compound, system, theory, remark, core-level Zr 3d5/2 binding-energy shift (relative to the substrate's own line) [eV], initial-state part of the Zr 3d5/2 shift (relative to the substrate's own line) [eV], final-state (screening) part of the Zr 3d5/2 shift (relative to the substrate's own line) [eV]
monoclinic ZrO2(-111) hydroxylated to 4.5 bridged OH groups/nm², "surface Zr atom (bonded to 6 O, and to N of the adsorbate; 1.6 Å below the adsorbate-free surface's top heavy atom) beside intact adsorbed N2H4, θ = 0.75 nm⁻²", r²SCAN ΔSCF on r²SCAN+rVV10 geometries, "its lab check passed, but had no case like this; less sure for a transition metal in a compound", -0.27, -0.38, 0.11